Simulation summary

With DFT-r2SCAN, we obtain for an O atom (bonded to 1 In and 3 Zn; to 2 In, 1 Ga and 1 Zn without the defect; 1.82 Å from the defect) at interstitial H (charge -1; as a hydroxyl; nearest metals Zn at 2.2 Å, Zn at 2.3 Å, Ga at 2.4 Å, In at 2.7 Å and In at 3.0 Å) in amorphous form of InGaZnO4 (remark: such values missed their lab check; a learned potential made the glass; it may ionize in a larger cell; metals trap two of the electrons, and in HSE06 such forms are almost never as stable as charge +1; includes a lasting rearrangement of the glass) a quadrupole coupling C_Q of ¹⁷O of 1.61 MHz and a field-gradient asymmetry η of 0.61.